| Compound | Symmetry | System | Method | Remark | Result |
|---|---|---|---|---|---|
| GaIn2N3 | P3m1, No. 156 | - | LDA | - | unit-cell parameter a 3.386 angstrom; c-axis length 16.62 angstrom |
| Ru | Fm-3m | (111) surface, 6.5 Å film | PBE | - | average DOS within approximately ±0.2 eV of the Fermi level 1.001 states/eV per atom |
| IrRu | P4/mmm, No. 123 | - | PBE | - | average DOS within approximately ±0.2 eV of the Fermi level 0.940 states/eV per atom; Fermi-surface average of vF 6.647 10⁵ m/s |
| fcc Li(110) surface | - | slab thickness = 9.2 Å | LDA | - | average DOS within approximately ±0.2 eV of the Fermi level 0.576 states/eV per atom |
| FeSe | P4/nmm, No. 129 | sheet, 1L | LDA | doubtful | average DOS within approximately ±0.2 eV of the Fermi level 0.714 states/eV per atom |
| CuMgO3(0001) surface | R-3, No. 148 | slab thickness = 18.2 Å | PET-OMat-S (machine-learned potential) | - | specific surface energy 0.72 J m⁻² |
| ordered Ge0.5Si0.5O2(001) surface | P2_1, No. 4 | slab thickness = 14.1 Å | HSE06@PBE | - | ionization potential 9.47 eV |
| ScYSi2O7 | C2 | - | PBEsol | - | effective mass of electrons 1.84 mₑ |
| LaNaO2 | R-3m, No. 166 | - | PBEsol | - | volume 15.9 A^3/atom |
| AsP | C2, No. 5 | sheet, 1L | PBE+rVV10L | - | electron affinity χ 3.97 eV |
| NaSi2N3 | Cm | neutral N vacancy (5-fold site), 36-atom cell, from the pure elements | PBEsol | doubtful: it relaxed to a cell whose proportions differ from the given one's by over 8% | formation energy 4.93 eV |
| Si5C2Ge3 | Cm | In substituting for Si (site 2 of 5), 1 in 15 | GFN1-xTB (tight binding) | - | average DOS within approximately ±0.4 eV of the Fermi level 0.166 states/eV per atom |
| WTaSe4 | Cm, No. 8 | sheet, 1L | r²SCAN+rVV10 | - | average DOS within approximately ±0.2 eV of the Fermi level 0.500 states/eV per atom |
| Ti2PbCaO6 | Pmm2, No. 25 | - | HSE06 | - | calculated band-gap energy 3.90 eV |
| ordered W0.5Mo0.5(001) surface | P2_1/m, No. 11 | slab thickness = 5.2 Å | EAM (force field) | - | specific surface energy 2.48 J m⁻² |
| Nb2GeSe | Imm2, No. 44 | - | PBE+SOC | doubtful | average DOS within approximately ±0.2 eV of the Fermi level 0.201 states/eV per atom |
| YKS2(11-20) surface | R-3m, No. 166 | slab thickness = 4.1 Å | HSE06@PBE | - | ionization potential 6.04 eV |
| MoW2Si6(100) surface | C2/m, No. 12 | slab thickness = 7.8 Å | r2SCAN | - | average DOS within approximately ±0.2 eV of the Fermi level 0.479 states/eV per atom |
| BiNa3(110) surface | Fm-3m, No. 225 | slab thickness = 8.1 Å | r2SCAN | doubtful | work function 3.58 eV |
| Pt3Co2Rh(101) surface | P4/mmm, No. 123 | slab thickness = 7.9 Å | PBE | - | calculated band-gap energy 0.00 eV |
| SnZrS3Se | P3m1, No. 156 | neutral S self-interstitial, simulation box of 24 atoms | HSE06@PBE | - | calculated largest eigenvalue gap in the neighborhood of the Fermi level 1.447 eV; calculated energy gap between occupied and unoccupied states 1.447 eV |
| NiPdSi2(010) surface | Pmn2_1, No. 31 | slab thickness = 10.7 Å | r2SCAN | - | average DOS within approximately ±0.2 eV of the Fermi level 0.301 states/eV per atom |
| SnTiSe4 | P-3m1, No. 164 | - | PBE+D3(BJ) | - | formation enthalpy -0.71 eV atom⁻¹ |
| TaW7N8 | Pm | Ti substituting for W (site 1 of 7), 1 in 14 | PBEsol | - | average DOS within approximately ±0.4 eV of the Fermi level 0.437 states/eV per atom |